compound  space group  theory  density of states within about 0.4 eV of the Fermi level [states/eV per atom]
orthorhombic ordered Hf0.5Ti0.5WO4  #47  MS2  0.602